[r2SCAN meta-GGA] AgPdPtO4 in Imma, #74: formation enthalpy = -0.47 eV atom⁻¹
[r2SCAN meta-GGA] SrLaPd4Sn2 in P-6m2, #187 (remark: metallic, and in good metals electrons carry most of the heat): Pugh's ratio B/G = 2.24, longitudinal wave velocity = 3.60 km s⁻¹, sound velocity vT (shear mode) = 1.90 km s⁻¹, mean sound speed = 2.13 km s⁻¹, θD = 222 K, amorphous limit of the lattice thermal conductivity = 0.51 W/m-K
[r²SCAN+U] La5Mo4O16 in P1: Bader partial charge averaged over La sites = 2.20 e, Bader partial charge averaged over Mo sites = 2.32 e, Bader partial charge averaged over O sites = -1.27 e
[r2SCAN meta-GGA] RbNaOs2O8 in C2/m, #12: Na quadrupolar coupling constant CQ (absolute value) = 0.616 MHz, highest Na NQR frequency = 0.324 MHz
[r²SCAN+rVV10] KBa2LaS4 in P2/m, #10: shortest La–S bond length = 2.91 Å, shortest Ba–S bond length = 3.09 Å, shortest K–S bond length = 3.10 Å
[r2SCAN meta-GGA] Ba2Ca3Mg2 in Cmmm, #65: ρ_calc = 2.45 g/cm^3
[r2SCAN meta-GGA] Y3GaSi in Cmmm: shortest Si–Si distance = 2.44 Å, shortest Ga–Ga distance = 2.57 Å, shortest Y–Ga bond length = 3.00 Å, shortest Y–Si bond length = 3.05 Å
[r2SCAN meta-GGA] Ba2InPuO6 in P-1, #2: valence-band hole effective mass at an angle of 5° to c = 2.9 mₑ, effective mass of holes at 10° to the ac-plane normal = 3.2 mₑ, hole effective mass at 11° from the normal to the bc plane = 7.7 mₑ
[r2SCAN meta-GGA] HoPd3S4 in Pm-3n, #223: atomic volume = 18.4 Å3/atom
[r2SCAN meta-GGA] Ce2TaIr4Si3 in P-4m2, #115: shortest Ir–Si bond length = 2.41 Å, shortest Ta–Ir bond length = 2.53 Å, shortest Ce–Ir bond length = 3.17 Å
[r²SCAN+rVV10] C11H8Fe2O7Te2 in P-1: shortest H–C bond length = 1.09 Å, shortest C–O bond length = 1.15 Å, shortest C–C distance = 1.51 Å, shortest Fe–C bond length = 1.75 Å, shortest C–Te bond length = 2.16 Å
[r2SCAN meta-GGA] Rb2HgV2O7 in R-3m, #166: formation enthalpy = -2.13 eV atom⁻¹
[r2SCAN meta-GGA] Gd3BiO7 in P-1, #2: unsigned on-site spin magnetic moment (Gd, w/ SOC) = 6.82 μB
[r2SCAN meta-GGA] Sr2NiAuN in P4/mmm, #123: width of the hyperbolic frequency range = 0.00 eV, ⟨ε2^inter⟩ (800–2500 nm) = 15
[r2SCAN meta-GGA] Na2PO3F in P212121: hull distance = 15 meV atom⁻¹, cohesive energy = 4.68 eV atom⁻¹, ρ_calc = 2.72 g/cm^3
[r2SCAN meta-GGA] Cr4AsP3 in Pmm2, #25: bulk modulus B = 107 GPa